Computed values

* tetragonal Ti3Pb in I4/mmm, no. 139: MS-PBEl (remark: doubtful: it includes the strain energy of another functional's geometry) formation energy -0.13 eV/atom
* V5MoC4 in P4/m: SevenNet-l3i5 (machine-learned potential) formation energy -0.28 eV/atom
* monoclinic Y2Al3Si2 in C2/m, no. 12: r2SCAN+rVV10 formation energy -0.60 eV/atom
* orthorhombic La2MoO6 in Ccce, no. 68: PBEsol formation energy -2.99 eV/atom